Calculations on 6H-ZnS (P63mc) (-0.8% biaxial strain in the (0001) plane) with PBE yield a calculated band gap of 2.25 eV. When unstrained ZnS (6H, P63mc) is measured, the band gap is 3.84 eV.
With r²SCAN+D3(BJ), we obtain for 6H-SiC (P63mc) (started as P63mc (form 2)) a calculated band gap of 2.42 eV. Measurements on it find a band gap of 3.0 eV (6H, 298 K).
Calculations on α-LiH2N (I-4) (-4.5% biaxial strain in the (110) plane, other dimensions held) with HSE06@PBE yield a calculated band gap of 5.19 eV.
With HSE06@PBE, we obtain for monoclinic ordered InTe0.5S0.5 (Cm) a calculated band gap of 1.23 eV.
With PBEsol, we obtain for monoclinic SnIn2Cd3O8 (Cm) ((010) biaxial strain, ε = +1.6%) (remark: doubtful: the gap is so narrow that the bands may be crossed or inverted) a calculated band gap of 0.11 eV.
With GW (G0W0@PBE), we obtain for CdTiPAs (R3m) (+2% biaxial strain in the (0001) plane) a calculated band gap of 1.37 eV.
Calculations on Si4Sn3Ge (P-43m) with rSCAN yield a calculated band gap of 0.19 eV.
Calculations on CsH2PO4 (P21/m) (-4.5% uniaxial strain along [001]) with AM05 yield a calculated band gap of 5.48 eV.